DFT results

Pd-substituted C54-TiSi2(131) (one Ti site, 2.8 Å below the Si/Ti-terminated surface), lattice parameters a < b < c
functional: BEEF-vdW on rescaled rev-vdW-DF2 geometries
remark: the same calculation in rev-vdW-DF2 missed its lab check on pure metals
substitution energy (Pd taken from solid Pd, Ti returned to solid Ti): 1.55 eV
segregation energy (from the like site 4.6 Å deep, negative if this site is favored): 0.27 eV

substitutional Sc at the Mo site 1.7 Å below the Si-terminated (10-11) surface of hexagonal MoSi2
functional: r2SCAN+rVV10 on rescaled rev-vdW-DF2 geometries
remark: the same calculation in rev-vdW-DF2 missed its lab check on pure metals
substitution energy (Sc taken from solid Sc, Mo returned to solid Mo): -0.33 eV
segregation energy (from the like site 4.6 Å deep, negative if this site is favored): -1.00 eV